Simulation summary

Crystal & Space group & Theory & Result & lab value \\
\hline
CsCoF$_3$ & R$\bar{3}$m, No. 166 & DFT (r2SCAN) & minimum matching area on Fe(001) within 2% lattice mismatch 123 Å²; lattice mismatch strain with Fe(001) at the best simple match 7.5 % & - \\
K2NiF4-type La$_2$NiO$_4$ & - & DFT (r2SCAN) & largest atom-resolved magnetic moment 1.50 Bohr magnetons; spontaneous magnetization 0.00 T; energetic preference for ferromagnetism over the lowest-lying alternative ordering -208 meV per magnetic atom & La2NiO4 (phase not stated): ordered moment 1.68 μB (for Ni, neutron diffraction) \\
Ra$_4$Sb$_2$O & I4mm, No. 107 & r2SCAN+rVV10 & volume 39.3 A^3/atom & - \\
Mn$_2$AsP & P$\bar{6}$m2, No. 187 & DFT (r2SCAN) & volume 15.6 A^3/atom & - \\